When the (101) surface of Ni2B in I4/mcm is calculated with RPA, on RPBE's structures, the adsorption energy ΔE_ads of H at the random-phase approximation (RPA) level is -0.29 eV, the CO adsorption energy (RPA) is -1.31 eV and the RPA adsorption energy of H relative to that of CO is 1.03 eV.
When a (110)-oriented surface of GeRh2Zn in Fm-3m, No. 225 (sites: 1) is calculated with RPA, on RPBE's structures, the adsorption energy ΔE_ads of H at the random-phase approximation (RPA) level is -0.43 eV.
When a (001)-oriented surface of AgIrNd2 in P21/m, No. 11 (sites: 1) is calculated with RPA, on RPBE's structures, the adsorption energy ΔE_ads of H at the random-phase approximation (RPA) level is -0.30 eV.
When a (110)-oriented surface of HfN2Sc in P4/mmm, No. 123 (sites: 1) is calculated with RPA, on RPBE's structures, the adsorption energy ΔE_ads of H at the random-phase approximation (RPA) level is -0.26 eV.
When a (100)-oriented surface of C3NTi4 in Pm-3m, No. 221 (sites: 1) is calculated with RPA, on RPBE's structures, the adsorption energy ΔE_ads of H at the random-phase approximation (RPA) level is -0.11 eV.
When a (0001)-oriented surface of IrSe2 in P-3m1, No. 164 (sites: 1) is calculated with the study of adsorption in the RPA (on RPBE's orbitals and r2SCAN's structures), the adsorption energy ΔE_ads of H at the random-phase approximation (RPA) level is 0.02 eV.
We ran RPA, on RPBE's structures on a (100)-oriented surface of ullmannite-type PdSbSe (sites: 1) and found that its adsorption energy ΔE_ads of H at the random-phase approximation (RPA) level is 0.18 eV.
When a (130)-oriented surface of IrZnZr in Cmcm, No. 63 is calculated with RPA, on RPBE's structures, the adsorption energy ΔE_ads of H at the random-phase approximation (RPA) level is -0.61 eV, the CO adsorption energy (RPA) is -1.27 eV and the RPA adsorption energy of H relative to that of CO is 0.65 eV.
We ran RPA, on RPBE's structures on a (001)-oriented surface of PdV3 in P4/nmm, No. 129 (sites: 1) and found that its adsorption energy ΔE_ads of H at the random-phase approximation (RPA) level is -0.04 eV.
We ran RPA, on RPBE's structures on a (010)-oriented surface of N4NbTi3 in Cmmm, No. 65 (sites: 1) and found that its adsorption energy ΔE_ads of H at the random-phase approximation (RPA) level is -0.13 eV, its adsorption energy ΔE_ads of S at the random-phase approximation (RPA) level is -1.16 eV and its E_ads(H) − E_ads(S) (RPA) is 1.03 eV.
When a (010)-oriented surface of CdPbPdPt in Cmcm, No. 63 (sites: 1) is calculated with RPA, on RPBE's structures, the adsorption energy ΔE_ads of H at the random-phase approximation (RPA) level is -0.37 eV, the adsorption energy ΔE_ads of S at the random-phase approximation (RPA) level is -0.59 eV and the E_ads(H) − E_ads(S) (RPA) is 0.22 eV.
When the (112) surface of PtCuZn2 in I4/mmm (sites: 1) is calculated with RPA, on RPBE's structures, the adsorption energy ΔE_ads of H at the random-phase approximation (RPA) level is -0.19 eV.
When a (111)-oriented surface of AsCu3Te4 in P-43m, No. 215 (sites: 1) is calculated with RPA, on RPBE's structures, the adsorption energy ΔE_ads of H at the random-phase approximation (RPA) level is 0.02 eV.
We ran RPA, on RPBE's structures on a (0001)-oriented surface of Ni3Ti-type Pd3Zr (sites: 2) and found that its adsorption energy ΔE_ads of H at the random-phase approximation (RPA) level is -0.58 eV, its CO adsorption energy (RPA) is -0.74 eV and its RPA adsorption energy of H relative to that of CO is 0.16 eV.
We ran RPA, on RPBE's structures on a (001)-oriented surface of Ge2Ir in P2/m, No. 10 and found that its adsorption energy ΔE_ads of H at the random-phase approximation (RPA) level is -0.29 eV.
When the (0001) surface of IrBi2 in P31m (sites: 1) is calculated with the study of adsorption in the RPA (on RPBE's orbitals and r2SCAN's structures), the adsorption energy ΔE_ads of H at the random-phase approximation (RPA) level is -0.06 eV, the CO adsorption energy (RPA) is 0.02 eV and the RPA adsorption energy of H relative to that of CO is -0.08 eV.
We ran RPA, on RPBE's structures on a (001)-oriented surface of AgIrPr2 in P4/mmm, No. 123 and found that its adsorption energy ΔE_ads of H at the random-phase approximation (RPA) level is -0.47 eV.
When a (001)-oriented surface of tetragonal Ge2Mo (sites: 1) is calculated with RPA, on RPBE's structures, the adsorption energy ΔE_ads of H at the random-phase approximation (RPA) level is -0.10 eV, the adsorption energy ΔE_ads of S at the random-phase approximation (RPA) level is -1.14 eV and the E_ads(H) − E_ads(S) (RPA) is 1.04 eV.
When a (0001)-oriented surface of In2Ni3Sn in P6/mmm, No. 191 (sites: 1) is calculated with RPA, on RPBE's structures, the adsorption energy ΔE_ads of H at the random-phase approximation (RPA) level is -0.65 eV, the adsorption energy ΔE_ads of Cl at the random-phase approximation (RPA) level is -1.02 eV and the E_ads(H) − E_ads(Cl) (RPA) is 0.37 eV.
We ran RPA, on RPBE's structures on a (0001)-oriented surface of NTi2Zn in P-3m1, No. 164 (sites: 1) and found that its adsorption energy ΔE_ads of H at the random-phase approximation (RPA) level is -0.11 eV.
We ran the study of adsorption in the RPA (on RPBE's orbitals and r2SCAN's structures) on a (101)-oriented surface of GaLiN4Sr2Zn2 in P21/m, No. 11 (sites: 1) and found that its adsorption energy ΔE_ads of H at the random-phase approximation (RPA) level is -0.47 eV.
We ran RPA, on RPBE's structures on a (11-20)-oriented surface of CuIn3Ni in P3m1, No. 156 (sites: 1) (remark: relaxed again to a volume 10% larger than its try's) and found that its adsorption energy ΔE_ads of H at the random-phase approximation (RPA) level is 0.02 eV, its CO adsorption energy (RPA) is -0.87 eV and its RPA adsorption energy of H relative to that of CO is 0.89 eV.
When the (010) surface of NiIrGe2 in P21/c (sites: 2) is calculated with RPA, on RPBE's structures, the adsorption energy ΔE_ads of H at the random-phase approximation (RPA) level is -0.30 eV.
We ran RPA, on RPBE's structures on a (0001)-oriented surface of AsPtY in P63/mmc, No. 194 and found that its adsorption energy ΔE_ads of H at the random-phase approximation (RPA) level is -0.74 eV.
When a (110)-oriented surface of Al2CuRh in Fm-3m, No. 225 (sites: 1) is calculated with RPA, on RPBE's structures, the adsorption energy ΔE_ads of H at the random-phase approximation (RPA) level is -0.06 eV.
We ran RPA, on RPBE's structures on a (0001)-oriented surface of Al2C3Ti4 in P-3m1, No. 164 (sites: 1) and found that its adsorption energy ΔE_ads of H at the random-phase approximation (RPA) level is 0.12 eV, its adsorption energy ΔE_ads of N at the random-phase approximation (RPA) level is -1.56 eV and its E_ads(H) − E_ads(N) (RPA) is 1.68 eV.
When a (101)-oriented surface of IrNiSi2 in Pmn21, No. 31 (sites: 1) is calculated with RPA, on RPBE's structures, the adsorption energy ΔE_ads of H at the random-phase approximation (RPA) level is -0.76 eV.
When a (10-10)-oriented surface of NiAs-type PtSn in P63/mmc, No. 194 (sites: 2) is calculated with RPA, on RPBE's structures, the adsorption energy ΔE_ads of H at the random-phase approximation (RPA) level is -0.09 eV, the CO adsorption energy (RPA) is -0.07 eV and the RPA adsorption energy of H relative to that of CO is -0.03 eV.
When a (111)-oriented surface of AlPt2Zn in P4/mmm, No. 123 (sites: 2) is calculated with RPA, on RPBE's structures, the adsorption energy ΔE_ads of H at the random-phase approximation (RPA) level is -0.19 eV, the CO adsorption energy (RPA) is -0.69 eV and the RPA adsorption energy of H relative to that of CO is 0.50 eV.
We ran RPA, on RPBE's structures on a (10-14)-oriented surface of C2TiW in R-3m, No. 166 (sites: 1) and found that its adsorption energy ΔE_ads of H at the random-phase approximation (RPA) level is 0.01 eV.
We ran RPA, on RPBE's structures on the (100) surface of rock-salt MnN in Fm-3m (sites: 1) and found that its adsorption energy ΔE_ads of H at the random-phase approximation (RPA) level is 0.01 eV, its adsorption energy ΔE_ads of S at the random-phase approximation (RPA) level is 0.80 eV and its E_ads(H) − E_ads(S) (RPA) is -0.79 eV.
When a (10-14)-oriented surface of C2NbTi in R-3m, No. 166 (sites: 1) is calculated with RPA, on RPBE's structures, the adsorption energy ΔE_ads of H at the random-phase approximation (RPA) level is 0.15 eV.